{"formula": "isolated slab with 6 metal-atom layers built from bulk P21/c Hf0.5Zr0.5O2 in the (100) orientation", "case": "alternating Hf and Zr planes, 1 × (2 N substituted for 3 O) per 27 Å² cell on each surface", "xc": "one-shot HSE06 on r2SCAN+rVV10 orbitals and geometries", "remark": "not checked against measurements; the k-mesh can miss a band edge", "ionisation energy (mean of both faces) [eV]": 6.22, "electron affinity averaged over both surfaces [eV]": 2.37, "computed Eg (counting any surface states) [eV]": 3.85}